DFT results

We ran Boltzmann equation in r2SCAN+rVV10 on K4BeAs2 (R-3m) and found that its relative coherence contribution to the lattice thermal conductivity at room temperature (BTE, r2SCAN) is 8.67 %, its r2SCAN Boltzmann-transport lattice thermal conductivity anisotropy (highest/lowest direction) at room temperature is 1.19, its lattice contribution to the thermal conductivity along the least conducting axis at room temperature, calculated by solving the BTE with the r²SCAN functional is 1.25 W/m·K, its r2SCAN BTE mode-averaged phonon linewidth normalized by frequency at room temperature is 3.18 % and its average κ_lat (r2SCAN+vdW, 300 K) is 1.4 W/m·K.